Calculated properties

According to rev-vdW-DF2, Ti(HN(CH3)2)(NH2) on N/Ti-terminated TiN(100) has a shortest Ti-N distance (adsorbate Ti, surface N) of 1.89 Å, a nearest-neighbour distance from adsorbate Ti to surface Ti of 2.80 Å, a shortest N-Ti distance (adsorbate N, surface Ti) of 2.25 Å, a d_max(Ti-N) within the adsorbate of 2.23 Å and a r(C–N) within the adsorbate of 1.48 Å.